DFT results

Q: What does DFT-r2SCAN give for hexagonal ZnS?
A: The calculated density is 4.13 g/cc, the energy relative to the most stable decomposition products is -597 meV/atom and the energy of cohesion is 3.19 eV per atom.
When it is measured, the density is 4.089 g/cm³ (wurtzite 2H, X-ray density). When ZnS (phase not stated) is measured, the cohesive energy is 145 kcal/mol, or 3.14 eV per atom (thermochemical cycle).